Computed values

[r²SCAN] PtPd3Sb [C2/m]: interband ε_2 at 0.5 eV = 96, interband ε_2 at 0.75 eV = 55, interband ε_2 at 1 eV = 40, interband ε_2 at 1.25 eV = 31, interband ε_2 at 1.5 eV = 22, interband ε_2 at 2 eV = 16
[r²SCAN] SnRhCa2Ge [C2/m]: interband ε_2 at 0.5 eV = 22, interband ε_2 at 0.75 eV = 26, interband ε_2 at 1 eV = 17, interband ε_2 at 1.25 eV = 14, interband ε_2 at 1.5 eV = 16, interband ε_2 at 2 eV = 18
[r²SCAN] Ru3MgSc4 [P4/mmm]: interband ε_2 at 3 eV = 13, interband ε_2 at 5 eV = 10
[r2SCAN+rVV10] InBi2Te4 [R-3m]: interband ε_2 at 3 eV = 28, interband ε_2 at 5 eV = 2.7
[r²SCAN] Al5Ba5Sb [P-6m2]: interband ε_2 at 0.5 eV = 24, interband ε_2 at 0.75 eV = 14, interband ε_2 at 1 eV = 25, interband ε_2 at 1.25 eV = 28, interband ε_2 at 1.5 eV = 26, interband ε_2 at 2 eV = 17
[r2SCAN+rVV10] La3P2Se [Immm]: interband ε_2 at 3 eV = 5.6, interband ε_2 at 5 eV = 7.4
[r²SCAN] Ni3Ti2Si4 [Cmce]: interband ε_2 at 0.5 eV = 50, interband ε_2 at 0.75 eV = 38, interband ε_2 at 1 eV = 32, interband ε_2 at 1.25 eV = 30, interband ε_2 at 1.5 eV = 24, interband ε_2 at 2 eV = 20
[r²SCAN] Ga3Ho [R-3m]: interband ε_2 at 3 eV = 16, interband ε_2 at 5 eV = 7.0
[r2SCAN+rVV10] Y4SnSe2S [Imma]: interband ε_2 at 0.5 eV = 36, interband ε_2 at 0.75 eV = 18, interband ε_2 at 1 eV = 8.4, interband ε_2 at 1.25 eV = 7.7, interband ε_2 at 1.5 eV = 6.9, interband ε_2 at 2 eV = 7.6
[r2SCAN+rVV10] CrMnS4 [C2/m]: interband ε_2 at 3 eV = 11, interband ε_2 at 5 eV = 6.9
[r²SCAN] AlZnY [P63/mmc]: interband ε_2 at 3 eV = 13, interband ε_2 at 5 eV = 8.3
[r²SCAN] NiYSb2 [P4/nmm]: interband ε_2 at 3 eV = 10, interband ε_2 at 5 eV = 8.4
[r²SCAN] Zn7PdBa2 [P-4m2]: interband ε_2 at 0.5 eV = 105, interband ε_2 at 0.75 eV = 57, interband ε_2 at 1 eV = 39, interband ε_2 at 1.25 eV = 29, interband ε_2 at 1.5 eV = 21, interband ε_2 at 2 eV = 12
[r²SCAN] ZnNi4Sc5 [P4/mmm]: interband ε_2 at 0.5 eV = 29, interband ε_2 at 0.75 eV = 22, interband ε_2 at 1 eV = 14, interband ε_2 at 1.25 eV = 9.1, interband ε_2 at 1.5 eV = 6.6, interband ε_2 at 2 eV = 6.7
[r²SCAN] Sc3Ag2Zn7 [R-3m]: interband ε_2 at 3 eV = 10, interband ε_2 at 5 eV = 8.9
[r²SCAN] Zn2Ag5Ca4 [P2/m]: interband ε_2 at 3 eV = 3.9, interband ε_2 at 5 eV = 3.1
[r²SCAN] Be22Re [Fd-3m]: interband ε_2 at 0.5 eV = 60, interband ε_2 at 0.75 eV = 34, interband ε_2 at 1 eV = 28, interband ε_2 at 1.25 eV = 29, interband ε_2 at 1.5 eV = 25, interband ε_2 at 2 eV = 20
[r²SCAN] Mg2RhGa3 [C2/c]: interband ε_2 at 3 eV = 19, interband ε_2 at 5 eV = 8.2
[r²SCAN] Zn4CoY [F-43m]: interband ε_2 at 0.5 eV = 4.9, interband ε_2 at 0.75 eV = 26, interband ε_2 at 1 eV = 47, interband ε_2 at 1.25 eV = 49, interband ε_2 at 1.5 eV = 37, interband ε_2 at 2 eV = 30
[r²SCAN] Sr2Au3Ga5 [Ibam]: interband ε_2 at 3 eV = 7.6, interband ε_2 at 5 eV = 5.7
[r²SCAN] In2Pt8As [P4/mmm]: interband ε_2 at 3 eV = 13, interband ε_2 at 5 eV = 7.2
[r²SCAN] SnRh7 [Fm-3m]: interband ε_2 at 3 eV = 14, interband ε_2 at 5 eV = 5.0
[r²SCAN] In2Zn2Pd3 [C2/m]: interband ε_2 at 3 eV = 9.7, interband ε_2 at 5 eV = 6.5
[r²SCAN] Zn3AgSc4 [P4/mmm]: interband ε_2 at 0.5 eV = 38, interband ε_2 at 0.75 eV = 21, interband ε_2 at 1 eV = 14, interband ε_2 at 1.25 eV = 16, interband ε_2 at 1.5 eV = 17, interband ε_2 at 2 eV = 13
[r²SCAN] Au2SrP [I-4m2]: interband ε_2 at 0.5 eV = 9.3, interband ε_2 at 0.75 eV = 5.5, interband ε_2 at 1 eV = 3.6, interband ε_2 at 1.25 eV = 3.3, interband ε_2 at 1.5 eV = 4.5, interband ε_2 at 2 eV = 4.5
[r2SCAN+rVV10] BiY3Sb2 [P-3m1]: interband ε_2 at 0.5 eV = 3.4, interband ε_2 at 0.75 eV = 0.67, interband ε_2 at 1 eV = 8.7, interband ε_2 at 1.25 eV = 15, interband ε_2 at 1.5 eV = 13, interband ε_2 at 2 eV = 13
[r2SCAN+rVV10] MoSb [P4/nmm]: interband ε_2 at 3 eV = 24, interband ε_2 at 5 eV = 14
[r²SCAN] SrLaPd4In2 [P-6m2]: interband ε_2 at 3 eV = 7.8, interband ε_2 at 5 eV = 4.3
[r²SCAN] ordered CaRh2Sn0.5Ge1.5 [P-4m2]: interband ε_2 at 3 eV = 7.9, interband ε_2 at 5 eV = 6.3
[r²SCAN] SnPt9Hf2 [P4/mmm]: interband ε_2 at 3 eV = 25, interband ε_2 at 5 eV = 10
[r²SCAN] AlCuSr2 [Amm2]: interband ε_2 at 3 eV = 5.0, interband ε_2 at 5 eV = 2.8
[r²SCAN] ordered Cu4Te0.5S2.5 [F-43m]: interband ε_2 at 0.5 eV = 52, interband ε_2 at 0.75 eV = 56, interband ε_2 at 1 eV = 19, interband ε_2 at 1.25 eV = 6.3, interband ε_2 at 1.5 eV = 2.8, interband ε_2 at 2 eV = 1.4